Computed values

Hf3Zr2N5 (C2/m, #12), neutral vacancy on the N sublattice (next to 3 Hf and 3 Zr), supercell size: 30 atoms, reference: pure elements
functional: r²SCAN+rVV10
remark: doubtful: it includes the strain energy of another functional's geometry
defect formation enthalpy ΔHf: 3.76 eV

delafossite PdCoO2(11-20) surface (R-3m, #166), 4.2 Å slab
functional: DFT (PBEsol)
surface formation energy: 1.73 J m⁻²

1T-hafnium disulfide (P-3m1, #164), freestanding sheet, 3-layer stack
functional: PBE+D3(BJ)
mean NN distance: 2.544 Å
vertical distance between the top and bottom atoms: 14.47 Å
mean interlayer distance: 5.776 Å

Ba3TiMoO8 (R3m)
functional: DFT (PBE)
remark: doubtful
CBM effective mass: 3.96 m_e

AlYO3(11-20) surface (P3m1, #156), 5.0 Å slab
functional: DFT (PBEsol)
surface formation energy: 0.43 J m⁻²

Al5GaAs6 (P31m)
functional: DFT (PBEsol)
calculated E_gap: 1.27 eV

Mn4Cu(10-11) surface (R-3m, #166), 4.2 Å slab
functional: DFT (PBEsol)
remark: doubtful
mean NN distance: 2.112 Å
slab thickness d between the centres of the outermost atoms: 2.846 Å
minimum nearest-neighbour distance: 2.013 Å

WMoS3Se (P3m1, #156), As substitutional on Se, 1-in-4 replacement
functional: PBE+D3(BJ)
calculated largest gap near EF: 0.648 eV
calculated HOMO-LUMO energy gap ΔEHL: 0.000 eV